Computed values

crystal; symmetry; system; functional; remark; ρ0↑ (↑ = spin parallel to the starting moments) [micro-ohm cm]; residual resistivity ρ_↓ of the spin channel antiparallel to the initial magnetic moments [micro-ohm cm]
CoSi; P213; randomly placed interstitial N atoms, 3.1 per 100 lattice sites, begun with parallel moments, atoms at rest, averaged over directions; LDA + Kubo-Greenwood on PBEsol geometries; "not checked against measurements; unreliable and perhaps mostly an artifact, as the method gives even the perfect crystal a sizable resistivity; the host has few or slow carriers, so it may be off severalfold"; 760; 760